We ran r2SCAN+rVV10 on BaMg2Sb2 (P-3m1) and found that its magnetic moment is 0.00 μB/atom.
When Zr6SnSi2 (P-6) is calculated with r2SCAN, the magnetic moment is 0.00 μB/atom.
When β-gallium nitride is calculated with r2SCAN, the magnetic moment is 0.00 μB/atom.
We ran r2SCAN on BaMnSbSe4 (P21/c) and found that its magnetic moment is 0.00 μB/atom.
When SrCuC (P1) is calculated with r2SCAN, the magnetic moment is 0.00 μB/atom.
When Zr2Te3F2 (P-1) is calculated with r2SCAN+rVV10, the magnetic moment is 0.00 μB/atom.
We ran r2SCAN on BaY2MnHPO2F2 (P6_3mc) and found that its magnetic moment is 0.00 μB/atom.
When ordered MgSe0.2S0.8 (I4/mmm) is calculated with r2SCAN, the magnetic moment is 0.00 μB/atom.
We ran r2SCAN+rVV10 on Ta2NiO4Se2 (Amm2) and found that its magnetic moment is 0.00 μB/atom.
We ran r2SCAN+U on La2CuFeO6 (P2_1/c) and found that its magnetic moment is 0.30 μB/atom.
When Zn2MoO5 (C2/c) is calculated with r2SCAN, the magnetic moment is 0.00 μB/atom.
We ran r2SCAN on DyFe4Al8 (I4/mmm) (remark: 4f moments left out) and found that its magnetic moment is 0.54 μB/atom.
When HfVZn2 (R-3m) is calculated with r2SCAN, the magnetic moment is 0.00 μB/atom.
We ran HSE06 on Rb3Cu2Cl9 (C2/c) (remark: the magnetic order is undecided) and found that its magnetic moment is 0.00 μB/atom.
We ran r2SCAN on NbInSn (P2_1/c) and found that its magnetic moment is 0.00 μB/atom.
We ran r2SCAN on SrNd2Cu2O6 (I4/mmm) (remark: 4f moments left out) and found that its magnetic moment is 0.00 μB/atom.
We ran r2SCAN on MnGeSi2N5 (P21/m) and found that its magnetic moment is 0.00 μB/atom.
We ran HSEsol on KMgSb (P4/nmm) and found that its magnetic moment is 0.00 μB/atom.
We ran HSE06 on Na5HfP3 (P2_1/c) and found that its magnetic moment is 0.00 μB/atom.
We ran r2SCAN on Na3HgBiO (Cmcm) and found that its magnetic moment is 0.00 μB/atom.
When Si3S4 (I-4m2) is calculated with r2SCAN+rVV10, the magnetic moment is 0.00 μB/atom.
We ran r2SCAN on CrTiO4 (Cmmm) and found that its magnetic moment is 0.33 μB/atom.
We ran r2SCAN+rVV10 on La2FeS4 (Fd-3m) and found that its magnetic moment is 0.00 μB/atom.
When AcTaO4 (C2/c) is calculated with r2SCAN, the magnetic moment is 0.00 μB/atom.
When ScFe (I4/mcm) is calculated with PBEsol (remark: the magnetic order is undecided), the magnetic moment is 0.38 μB/atom.
We ran r2SCAN on PbSn2 (C2/m) and found that its magnetic moment is 0.00 μB/atom.
We ran r2SCAN on Y6B (R-3m) (remark: the magnetic order is undecided) and found that its magnetic moment is 0.00 μB/atom.
We ran r2SCAN+rVV10 on ZnGaSi2P4 (P2_1/m) and found that its magnetic moment is 0.00 μB/atom.
When LaW2As5 (P2_1) is calculated with r2SCAN+rVV10, the magnetic moment is 0.00 μB/atom.
When Ni2TeS2 (P3) is calculated with r2SCAN+rVV10, the magnetic moment is 0.01 μB/atom.
When Ti2GeO5 (Imma) is calculated with r2SCAN+U+rVV10, the magnetic moment is 0.00 μB/atom.
When YNiPt (Imma) is calculated with r2SCAN, the magnetic moment is 0.00 μB/atom.